First-principles data

Q: What does ωB97M-V/SMD//B3LYP-D4 give for Si nitride Si-N bond cleavage by F⁻ (Si(NH2)F2-NH2 cluster, water as solvent) (3 further explicit waters, etchant at 1 mol/L, associative path) (remark: this method missed its lab check)?
A: The Gibbs energy of the seventh transition state relative to the separated reactants (Si-N breaks, 25 °C) is 2.4 kJ/mol and the Gibbs energy of the product complex relative to the separated reactants (25 °C) is -65.3 kJ/mol.